Computed values

K2MnHf3S8 (R3m) by r2SCAN+rVV10 => barycentre of the filled part of the S 3p band referenced to the valence band edge E_v -3.02 eV
Tl3YPu2Se6 (C2/m) by r2SCAN+rVV10 => barycentre of the filled part of the Pu 5f band referenced to the valence band edge E_v -0.57 eV, Se 4p orbital occupancy per atom 4.5, barycentre of the filled part of the Se 4p band referenced to the valence band edge E_v -2.45 eV
CsCeSeS (P-6m2) by r2SCAN+rVV10 => barycentre of the filled part of the Se 4p band referenced to the valence band edge E_v -2.57 eV, S 3p orbital occupancy per atom 4.9, barycentre of the filled part of the S 3p band referenced to the valence band edge E_v -3.00 eV
LaY2ScSe6 (R3) by r2SCAN+rVV10 => barycentre of the filled part of the Se 4p band referenced to the valence band edge E_v -1.70 eV
Ag3Sn5P6 (I-43m) by r2SCAN => barycentre of the filled part of the P 3p band referenced to the valence band edge E_v -3.35 eV
BiMnS2Br (C2/m) by r2SCAN => barycentre of the filled part of the S 3p band referenced to the valence band edge E_v -2.90 eV, Br 4p orbital occupancy per atom 5.6, barycentre of the filled part of the Br 4p band referenced to the valence band edge E_v -2.87 eV
TlHgAsS3 (Cmce) by r2SCAN+rVV10 => barycentre of the filled part of the As 4s band referenced to the valence band edge E_v -10.79 eV, As 4p orbital occupancy per atom 2.8, S 3p orbital occupancy per atom 4.6, barycentre of the filled part of the S 3p band referenced to the valence band edge E_v -2.55 eV
LiIn2CrCl6 (Fm-3m) by r2SCAN+U => barycentre of the filled part of the Cl 3p band referenced to the valence band edge E_v -2.50 eV